Computed values

[HSE] RuLa2CaO6 (space group P2_1/c, #14): calculated electronic band gap = 1.96 eV